Relaxed structures from a DFT study of Se on Ge's site at the perfect screw dislocation in Ge (Fd-3m)

They can include metastable forms and reference structures, such as a clean host or a free molecule. Learned potentials proposed many of the starting structures, and made any amorphous part.

The defect in the dipole's cell (Ge575Se, charge -2), relaxed in r2SCAN:
576
Lattice="21.2816 -19.7002 2.0054 20.7081 19.7002 -2.014 0 0 16.0607" pbc="T T T"
Ge 30.167 10.258 -0.984
Ge 27.835 9.48 -0.752
Ge 13.863 6.901 -0.657
Ge 13.87 9.36 -0.724
Ge 16.187 10.202 -0.581
Ge 23.173 10.287 -0.555
Ge 16.189 12.662 -0.556
Ge 25.486 13.594 -0.599
Ge 18.551 6.135 -0.481
Ge 25.52 6.196 -0.542
Ge 20.864 6.982 -0.465
Ge 20.857 9.442 -0.514
Ge 23.167 12.748 -0.512
Ge 18.502 13.505 -0.475
Ge 23.224 2.892 -0.299
Ge 18.585 3.678 -0.328
Ge 18.481 15.963 -0.344
Ge 20.786 16.821 -0.319
Ge 20.724 19.276 -0.072
Ge 16.447 0.377 -0.021
Ge 40.822 0.399 -0.019
Ge 14.192 -0.484 0.075
Ge 5.84 0.481 0.083
Ge 36.276 3.644 0.244
Ge 25.758 -3.655 0.408
Ge 14.12 -2.944 0.388
Ge 30.104 0.556 0.365
Se 34.026 2.553 0.366
Ge 5.709 2.927 0.355
Ge 28.077 -2.806 0.559
Ge 8.04 3.672 0.605
Ge 11.839 -3.874 0.669
Ge 8.046 6.152 0.722
Ge 11.823 -6.294 0.754
Ge 30.457 -6.968 0.869
Ge 31.346 6.993 0.958
Ge 10.357 9.42 1.003
Ge 31.344 9.447 0.976
Ge 9.467 -6.983 1.09
Ge 10.362 6.955 1.079
Ge 32.772 -6.166 1.222
Ge 12.693 10.194 1.235
Ge 32.768 -3.684 1.331
Ge 28.988 6.282 1.257
Ge 26.673 10.294 1.305
Ge 7.067 -2.769 1.439
Ge 12.753 2.789 1.402
Ge 28.934 3.864 1.399
Ge 15.05 6.102 1.401
Ge 17.363 9.399 1.443
Ge 24.348 9.473 1.435
Ge 26.674 12.761 1.356
Ge 15.009 13.487 1.432
Ge 17.369 6.939 1.499
Ge 24.352 7.014 1.475
Ge 19.679 10.242 1.492
Ge 19.672 12.701 1.527
Ge 21.984 13.547 1.52
Ge 4.755 -3.639 1.568
Ge 35.102 -2.944 1.56
Ge 26.669 2.923 1.624
Ge 15.068 3.639 1.569
Ge 22.038 6.167 1.551
Ge 10.763 -0.568 1.68
Ge 19.759 2.855 1.714
Ge 22.062 3.707 1.696
Ge 21.955 16.004 1.658
Ge 34.987 -0.49 1.852
Ge 37.307 0.365 1.949
Ge 26.637 0.46 1.921
Ge 17.542 -0.455 2.046
Ge 24.38 -0.399 2.004
Ge 2.296 0.439 1.976
Ge 12.979 0.369 1.992
Ge 19.842 0.401 1.993
Ge 6.976 -0.336 2.113
Ge 20.049 -16.846 2.247
Ge 22.351 -15.986 2.276
Ge 22.236 -3.701 2.304
Ge 17.595 -2.913 2.282
Ge 24.542 -2.845 2.348
Ge 37.239 2.812 2.321
Ge 22.322 -13.527 2.423
Ge 19.953 -7.006 2.439
Ge 15.29 -3.76 2.396
Ge 4.542 3.744 2.37
Ge 17.652 -12.78 2.473
Ge 24.635 -12.682 2.503
Ge 17.641 -10.313 2.529
Ge 24.632 -10.222 2.538
Ge 19.961 -9.467 2.478
Ge 15.3 -6.216 2.533
Ge 22.267 -6.158 2.45
Ge 15.311 -13.597 2.564
Ge 26.955 -6.917 2.618
Ge 10.629 -2.893 2.617
Ge 32.309 3.767 2.61
Ge 12.974 -9.494 2.744
Ge 26.948 -9.376 2.678
Ge 12.986 -7.044 2.749
Ge 29.305 -3.645 2.695
Ge 9.201 3.014 2.735
Ge 29.292 -6.117 2.816
Ge 32.468 6.172 2.94
Ge 9.105 0.605 3.04
Ge 30.075 0.658 3.009
Ge 30.165 10.282 3.046
Ge 33.978 -7.051 3.228
Ge 8.296 -6.123 3.169
Ge 11.546 6.11 3.155
Ge 8.317 -3.65 3.289
Ge 11.549 3.643 3.316
Ge 27.83 7.034 3.321
Ge 13.864 9.396 3.296
Ge 27.835 9.492 3.298
Ge 31.611 -2.882 3.361
Ge 30.098 3.074 3.378
Ge 13.869 6.93 3.364
Ge 16.189 10.214 3.431
Ge 25.484 13.58 3.404
Ge 18.545 6.124 3.531
Ge 25.512 6.205 3.484
Ge 20.859 6.974 3.547
Ge 20.855 9.433 3.497
Ge 23.171 10.278 3.457
Ge 16.182 12.673 3.451
Ge 23.168 12.737 3.499
Ge 18.496 13.515 3.539
Ge 36.281 -3.752 3.572
Ge 3.55 -2.837 3.634
Ge 16.264 2.817 3.635
Ge 25.511 3.748 3.626
Ge 38.589 -2.913 3.68
Ge 23.217 2.893 3.734
Ge 18.575 3.665 3.684
Ge 18.475 15.975 3.67
Ge 20.781 16.824 3.698
Ge 38.538 -0.455 3.91
Ge 27.954 -0.333 3.881
Ge 3.387 -0.392 3.974
Ge 21.004 -0.424 4.03
Ge 16.308 0.368 4
Ge 23.285 0.438 4.001
Ge 33.931 0.434 3.957
Ge 40.838 0.4 3.968
Ge 20.701 19.278 3.966
Ge 13.991 -0.5 4.124
Ge 5.643 0.466 4.064
Ge 23.523 -16.808 4.256
Ge 18.853 -16.031 4.284
Ge 18.764 -3.734 4.305
Ge 21.068 -2.879 4.281
Ge 31.743 -0.557 4.304
Ge 21.148 -12.723 4.441
Ge 18.786 -6.193 4.441
Ge 25.742 -3.637 4.422
Ge 14.119 -2.944 4.404
Ge 5.711 2.927 4.371
Ge 35.997 3.647 4.376
Ge 18.831 -13.573 4.458
Ge 25.807 -13.5 4.513
Ge 21.137 -10.262 4.488
Ge 23.456 -9.417 4.531
Ge 16.472 -7.036 4.526
Ge 23.451 -6.955 4.483
Ge 28.054 -2.765 4.549
Ge 33.636 2.881 4.453
Ge 14.112 -12.798 4.649
Ge 16.468 -9.496 4.554
Ge 25.77 -6.105 4.58
Ge 11.786 -3.686 4.647
Ge 28.128 -12.683 4.685
Ge 14.152 -10.34 4.695
Ge 28.128 -10.225 4.701
Ge 7.987 3.861 4.658
Ge 11.778 -6.164 4.757
Ge 8.002 6.281 4.752
Ge 30.463 -6.983 4.888
Ge 30.457 -9.442 4.96
Ge 31.31 7.033 4.971
Ge 10.361 9.428 5.019
Ge 31.328 9.476 5.02
Ge 9.46 -6.957 5.121
Ge 10.358 6.97 5.087
Ge 32.818 -6.29 5.221
Ge 32.826 -3.868 5.299
Ge 29.009 6.179 5.296
Ge 12.691 10.209 5.279
Ge 26.651 10.325 5.323
Ge 7.078 -2.811 5.421
Ge 12.768 2.75 5.447
Ge 15.05 6.087 5.413
Ge 26.656 12.778 5.38
Ge 28.932 3.703 5.452
Ge 17.37 6.932 5.512
Ge 24.34 7.017 5.495
Ge 17.367 9.393 5.451
Ge 24.339 9.476 5.456
Ge 19.683 10.24 5.504
Ge 19.678 12.7 5.533
Ge 15.013 13.487 5.451
Ge 21.994 13.549 5.53
Ge 4.762 -3.66 5.568
Ge 35.102 -2.92 5.571
Ge 15.08 3.619 5.589
Ge 22.029 6.171 5.569
Ge 9.079 0.557 5.684
Ge 19.748 2.856 5.731
Ge 26.636 2.93 5.665
Ge 22.048 3.713 5.718
Ge 21.97 16.009 5.664
Ge 35.171 -0.448 5.856
Ge 26.812 0.482 5.908
Ge 17.536 -0.458 6.012
Ge 6.864 -0.382 5.977
Ge 24.502 -0.39 6.018
Ge 2.292 0.435 6.041
Ge 19.819 0.401 5.982
Ge 37.436 0.379 5.972
Ge 12.87 0.328 6.158
Ge 20.038 -16.847 6.256
Ge 22.344 -15.995 6.282
Ge 22.243 -3.691 6.324
Ge 17.588 -2.913 6.288
Ge 37.248 2.823 6.297
Ge 22.325 -13.536 6.436
Ge 15.286 -3.766 6.415
Ge 24.552 -2.837 6.375
Ge 4.537 3.742 6.378
Ge 17.65 -12.757 6.489
Ge 24.639 -12.69 6.518
Ge 17.646 -10.298 6.544
Ge 19.963 -9.456 6.497
Ge 19.958 -6.997 6.458
Ge 15.3 -6.221 6.541
Ge 22.273 -6.15 6.468
Ge 15.332 -13.596 6.591
Ge 24.63 -10.232 6.552
Ge 26.949 -6.948 6.625
Ge 9.205 2.887 6.6
Ge 12.966 -9.493 6.729
Ge 26.955 -9.415 6.686
Ge 12.977 -7.034 6.713
Ge 29.269 -3.659 6.676
Ge 32.485 3.639 6.681
Ge 29.274 -6.127 6.822
Ge 10.631 -3.016 6.779
Ge 31.717 -0.611 6.94
Ge 32.506 6.115 6.86
Ge 10.733 -0.607 7.067
Ge 30.153 10.29 7.075
Ge 8.275 -6.116 7.2
Ge 31.618 -3.023 7.229
Ge 11.527 6.104 7.162
Ge 33.975 -7.033 7.291
Ge 8.279 -3.649 7.34
Ge 11.511 3.634 7.296
Ge 27.815 7.05 7.296
Ge 13.872 9.359 7.303
Ge 27.824 9.499 7.29
Ge 30.179 2.897 7.412
Ge 13.864 6.901 7.371
Ge 16.191 10.197 7.439
Ge 25.486 13.595 7.436
Ge 25.508 6.204 7.498
Ge 20.857 9.442 7.518
Ge 23.172 10.288 7.479
Ge 16.194 12.653 7.454
Ge 23.167 12.749 7.521
Ge 18.506 13.503 7.548
Ge 36.28 -3.754 7.568
Ge 3.575 -2.842 7.638
Ge 18.553 6.136 7.551
Ge 20.866 6.982 7.57
Ge 38.585 -2.912 7.701
Ge 16.283 2.826 7.664
Ge 18.587 3.678 7.71
Ge 25.496 3.749 7.665
Ge 18.489 15.961 7.672
Ge 20.793 16.818 7.703
Ge 33.855 0.331 7.829
Ge 23.203 2.894 7.753
Ge 20.737 19.274 7.942
Ge 38.536 -0.458 7.965
Ge 3.532 -0.392 7.991
Ge 20.976 -0.424 8.023
Ge 27.842 -0.385 8.027
Ge 16.45 0.378 8.011
Ge 23.274 0.436 7.973
Ge 40.818 0.403 8.007
Ge 14.195 -0.482 8.107
Ge 5.846 0.478 8.109
Ge 23.514 -16.806 8.275
Ge 18.852 -16.023 8.292
Ge 18.755 -3.728 8.318
Ge 21.059 -2.877 8.294
Ge 30.059 0.561 8.314
Ge 25.749 -3.659 8.438
Ge 14.121 -2.942 8.42
Ge 5.715 2.925 8.379
Ge 36.061 3.622 8.382
Ge 18.836 -13.566 8.462
Ge 25.809 -13.501 8.536
Ge 21.15 -12.722 8.451
Ge 21.14 -10.263 8.5
Ge 23.456 -9.419 8.544
Ge 16.464 -7.036 8.543
Ge 23.45 -6.96 8.499
Ge 18.779 -6.189 8.456
Ge 33.744 2.76 8.527
Ge 14.133 -12.777 8.643
Ge 16.467 -9.494 8.57
Ge 25.77 -6.122 8.591
Ge 28.065 -2.809 8.588
Ge 8.044 3.671 8.631
Ge 14.139 -10.309 8.709
Ge 28.124 -10.21 8.746
Ge 11.841 -3.871 8.701
Ge 28.122 -12.664 8.752
Ge 11.822 -6.291 8.787
Ge 8.046 6.15 8.751
Ge 30.459 -6.973 8.896
Ge 31.348 6.966 8.95
Ge 30.461 -9.437 8.978
Ge 10.357 9.416 9.032
Ge 31.354 9.43 9.008
Ge 9.462 -6.959 9.142
Ge 10.362 6.952 9.109
Ge 32.775 -6.174 9.25
Ge 28.991 6.283 9.28
Ge 12.694 10.187 9.264
Ge 26.67 10.3 9.347
Ge 32.779 -3.696 9.352
Ge 12.752 2.79 9.433
Ge 28.994 3.864 9.38
Ge 15.048 6.103 9.432
Ge 26.671 12.767 9.395
Ge 15.023 13.451 9.449
Ge 7.068 -2.771 9.473
Ge 17.367 6.941 9.529
Ge 24.352 7.017 9.517
Ge 17.361 9.401 9.471
Ge 24.345 9.477 9.474
Ge 19.677 10.244 9.522
Ge 4.755 -3.638 9.601
Ge 35.116 -2.954 9.587
Ge 26.711 2.926 9.648
Ge 15.066 3.64 9.6
Ge 22.039 6.169 9.59
Ge 19.67 12.702 9.555
Ge 21.982 13.548 9.55
Ge 10.763 -0.567 9.712
Ge 22.061 3.709 9.749
Ge 21.954 16.005 9.687
Ge 35.002 -0.507 9.84
Ge 19.759 2.857 9.758
Ge 24.376 -0.395 10.037
Ge 2.306 0.438 9.998
Ge 12.979 0.37 10.023
Ge 19.843 0.402 10.029
Ge 37.315 0.367 9.977
Ge 26.633 0.462 9.951
Ge 17.542 -0.455 10.08
Ge 6.976 -0.337 10.144
Ge 20.038 -16.842 10.262
Ge 22.344 -15.985 10.297
Ge 22.236 -3.699 10.335
Ge 17.595 -2.913 10.314
Ge 37.275 2.818 10.319
Ge 22.321 -13.527 10.45
Ge 15.289 -3.761 10.428
Ge 24.54 -2.843 10.379
Ge 4.55 3.745 10.391
Ge 17.651 -12.769 10.498
Ge 24.634 -12.683 10.532
Ge 19.962 -9.463 10.509
Ge 19.954 -7.003 10.47
Ge 22.268 -6.156 10.481
Ge 15.33 -13.611 10.589
Ge 17.645 -10.308 10.557
Ge 24.632 -10.223 10.567
Ge 26.955 -6.92 10.647
Ge 15.3 -6.217 10.564
Ge 10.627 -2.892 10.649
Ge 26.948 -9.378 10.707
Ge 29.308 -3.654 10.718
Ge 32.557 3.627 10.706
Ge 12.98 -9.499 10.772
Ge 12.986 -7.048 10.78
Ge 29.293 -6.124 10.843
Ge 9.2 3.014 10.765
Ge 32.547 6.096 10.874
Ge 30.092 0.602 10.955
Ge 9.104 0.605 11.072
Ge 30.182 10.248 11.083
Ge 8.294 -6.117 11.218
Ge 11.544 6.11 11.187
Ge 33.981 -7.06 11.256
Ge 8.315 -3.644 11.332
Ge 30.212 3.005 11.3
Ge 11.546 3.642 11.346
Ge 13.862 9.395 11.328
Ge 27.845 9.479 11.33
Ge 31.62 -2.909 11.383
Ge 13.867 6.929 11.395
Ge 27.851 7.019 11.357
Ge 25.479 13.584 11.439
Ge 25.529 6.201 11.518
Ge 20.85 9.436 11.53
Ge 16.189 10.209 11.463
Ge 23.165 10.282 11.492
Ge 16.183 12.666 11.485
Ge 23.162 12.741 11.533
Ge 36.311 -3.803 11.566
Ge 18.542 6.128 11.564
Ge 20.856 6.977 11.58
Ge 18.496 13.511 11.57
Ge 38.606 -2.928 11.7
Ge 3.549 -2.836 11.665
Ge 16.258 2.817 11.667
Ge 18.566 3.668 11.719
Ge 25.569 3.744 11.665
Ge 18.477 15.97 11.701
Ge 20.781 16.823 11.729
Ge 23.256 2.895 11.771
Ge 38.575 -0.469 11.909
Ge 27.968 -0.34 11.895
Ge 3.386 -0.391 12.003
Ge 33.984 0.332 11.969
Ge 16.306 0.367 12.032
Ge 23.296 0.439 12.04
Ge 40.867 0.395 11.985
Ge 20.705 19.276 11.998
Ge 21.011 -0.421 12.065
Ge 5.642 0.467 12.094
Ge 13.989 -0.501 12.155
Ge 23.534 -16.808 12.27
Ge 18.875 -16.03 12.309
Ge 18.766 -3.732 12.337
Ge 21.071 -2.876 12.314
Ge 31.755 -0.579 12.295
Ge 25.747 -3.636 12.45
Ge 14.118 -2.946 12.435
Ge 5.708 2.928 12.4
Ge 36.098 3.642 12.386
Ge 18.836 -13.57 12.478
Ge 25.808 -13.5 12.541
Ge 21.151 -12.72 12.469
Ge 21.141 -10.26 12.517
Ge 23.454 -6.953 12.513
Ge 18.789 -6.191 12.472
Ge 16.477 -9.494 12.583
Ge 23.459 -9.415 12.56
Ge 16.475 -7.034 12.557
Ge 25.774 -6.104 12.609
Ge 28.062 -2.769 12.572
Ge 33.808 2.747 12.575
Ge 14.162 -12.792 12.652
Ge 28.128 -12.683 12.715
Ge 14.162 -10.335 12.727
Ge 28.127 -10.226 12.73
Ge 11.784 -3.689 12.678
Ge 7.985 3.861 12.689
Ge 11.779 -6.168 12.788
Ge 8 6.281 12.783
Ge 30.463 -6.988 12.917
Ge 30.456 -9.446 12.99
Ge 31.38 6.904 12.986
Ge 31.365 9.389 13.032
Ge 10.356 6.97 13.119
Ge 10.36 9.428 13.051
Ge 9.468 -6.979 13.156
Ge 32.819 -6.304 13.251
Ge 32.833 -3.884 13.326
Ge 29.051 6.143 13.318
Ge 12.69 10.207 13.312
Ge 15.047 6.087 13.445
Ge 26.656 10.317 13.351
Ge 26.657 12.772 13.408
Ge 7.072 -2.804 13.457
Ge 12.762 2.75 13.479
Ge 29.107 3.665 13.477
Ge 17.365 6.935 13.546
Ge 24.346 7.013 13.524
Ge 17.362 9.397 13.488
Ge 24.341 9.473 13.483
Ge 19.679 10.242 13.537
Ge 15.016 13.471 13.492
Ge 4.757 -3.656 13.603
Ge 35.145 -3.029 13.572
Ge 15.072 3.619 13.62
Ge 22.032 6.171 13.597
Ge 19.674 12.702 13.569
Ge 21.989 13.552 13.564
Ge 9.076 0.558 13.717
Ge 26.751 2.924 13.685
Ge 22.056 3.713 13.74
Ge 21.964 16.012 13.701
Ge 35.275 -0.593 13.791
Ge 19.752 2.857 13.756
Ge 26.854 0.475 13.942
Ge 17.536 -0.459 14.042
Ge 6.859 -0.378 14.011
Ge 24.528 -0.385 14.05
Ge 37.494 0.339 13.977
Ge 19.819 0.401 14.013
Ge 2.294 0.436 14.073
Ge 12.866 0.327 14.188
Ge 20.087 -16.85 14.258
Ge 22.378 -15.992 14.301
Ge 17.587 -2.915 14.319
Ge 37.38 2.795 14.25
Ge 15.285 -3.769 14.446
Ge 22.251 -3.687 14.354
Ge 24.563 -2.834 14.405
Ge 4.54 3.744 14.411
Ge 22.331 -13.533 14.463
Ge 17.663 -12.757 14.515
Ge 24.644 -12.686 14.547
Ge 19.969 -9.454 14.526
Ge 19.962 -6.994 14.489
Ge 22.278 -6.147 14.498
Ge 15.346 -13.599 14.615
Ge 17.652 -10.298 14.575
Ge 24.634 -10.228 14.582
Ge 15.3 -6.225 14.572
Ge 9.199 2.888 14.634
Ge 26.959 -9.41 14.716
Ge 12.976 -7.039 14.744
Ge 26.954 -6.943 14.656
Ge 29.281 -3.651 14.703
Ge 32.546 3.571 14.731
Ge 12.976 -9.5 14.756
Ge 10.629 -3.017 14.809
Ge 29.281 -6.122 14.852
Ge 31.709 -0.587 14.935
Ge 32.557 6.078 14.964
Ge 10.731 -0.608 15.097
Ge 8.276 -6.121 15.223
Ge 11.525 6.104 15.194
Ge 33.973 -7.035 15.326
Ge 31.636 -3.01 15.253
Ge 11.506 3.634 15.329
Ge 27.834 7.029 15.317
Ge 8.278 -3.652 15.367
Ge 36.286 -3.775 15.617
Ge 30.238 2.89 15.571
Ge 38.588 -2.923 15.737
Ge 3.569 -2.839 15.672
Ge 33.976 0.112 15.727
Ge 16.281 2.825 15.69
Ge 25.529 3.74 15.664
Ge 38.543 -0.469 16.005
Ge 3.526 -0.39 16.028
Ge 20.983 -0.423 16.05
Ge 23.284 0.435 15.999
Ge 27.882 -0.378 16.072
Ge 23.518 -16.806 16.308
Ge 18.944 -16.02 16.302
Ge 18.758 -3.728 16.348
Ge 21.063 -2.877 16.323
Ge 18.846 -13.566 16.491
Ge 21.158 -12.718 16.482
Ge 21.145 -10.26 16.53
Ge 23.454 -6.958 16.529
Ge 18.781 -6.188 16.486
Ge 25.809 -13.499 16.567
Ge 16.473 -9.494 16.601
Ge 23.461 -9.416 16.575
Ge 16.467 -7.035 16.575
Ge 25.774 -6.118 16.622
Ge 14.151 -12.768 16.664
Ge 14.144 -10.3 16.744
Ge 28.122 -12.662 16.783
Ge 28.124 -10.207 16.777
Ge 30.46 -9.433 17.009
